Calculated properties

CuSnO₂ [P6₃/mmc] was studied in DFT-LDA, where its magnetic moment equals 0.00 μ_B/atom.